{"compound": "ordered Mo₀.₅W₀.₅Si₂", "space_group": "Cmmm", "method": "PET-OMat-S (machine-learned potential)", "Hill shear modulus [GPa]": 159.7, "isotropic Young's modulus in the Voigt–Reuss–Hill (VRH) scheme [GPa]": 381.7, "νH": 0.195, "vL (polycrystal) [km s⁻¹]": 7.276, "transverse elastic wave velocity in the polycrystal [km s⁻¹]": 4.477, "Debye temperature from elastic constants [K]": 615.8}
{"compound": "Bi₂Te₂Se", "space_group": "R3̄m", "system": "atomically thin sheet, 2-layer", "method": "PBE+D3(BJ)", "electron affinity (EA) [eV]": 4.55}
{"compound": "In4P3As", "space_group": "Cm", "system": "(010) surface, 8.4 Å film", "method": "r²SCAN", "electron affinity (EA) [eV]": 3.80}
{"compound": "alpha-KHF₂", "system": "S(F) defect, on 1 of 16 sublattice sites", "method": "HSE03", "calculated largest gap near EF [eV]": 3.728, "calculated highest occupied to lowest unoccupied eigenvalue gap [eV]": 1.907, "net spin magnetic moment per cell [μ_B]": 1, "maximum spin magnetic moment on a single atom [μ_B]": 0.214}
{"compound": "Pb₃S₂Se (110)", "space_group": "I4/mmm", "system": "6.0 Å slab", "method": "PBEsol", "surface energy per unit area [J m-2]": 0.18}
{"compound": "Zr₃NbMoWN₆", "space_group": "Cm", "method": "optB88-vdW", "average DOS within approximately ±0.4 eV of the Fermi level [states/eV per atom]": 0.363, "enthalpy of mixing ΔH_mix from the Cm end members Zr₃NbMo₂N₆ and Zr₃NbW₂N₆ [meV/atom]": 9.719}
{"compound": "Rh", "system": "film with its surfaces parallel to the (110) planes, roughly 13 Å in thickness, outermost Rh sites occupied by Ru", "method": "PBEsol", "average DOS within approximately ±0.2 eV of the Fermi level [states/eV per atom]": 1.473}
{"compound": "CsBiRe2O8", "space_group": "P-3m1", "method": "LAK", "average DOS within approximately ±0.4 eV of the Fermi level [states/eV per atom]": 0.479}
{"compound": "PbMgO₂ (100)", "space_group": "P4/nmm", "system": "6.4 Å slab", "method": "PBE+D3", "calculated minimum direct band gap [eV]": 1.434}
{"compound": "AlGa₂P₃O₁₂", "space_group": "C2", "method": "LAK", "calculated band gap [eV]": 5.27}
{"compound": "SnSi₂Ge₃ (010)", "space_group": "Imm2", "system": "d_slab = 6.1 Å, hydrogen termination", "method": "r²SCAN", "calculated band gap [eV]": 1.23}
{"compound": "FeSiO₃ (001)", "space_group": "C2/c", "system": "5.0 Å slab", "method": "PBE", "avg. NN distance rNN [Å]": 1.712, "slab thickness between the outermost nuclei [Å]": 3.358, "shortest interatomic contact [Å]": 1.626}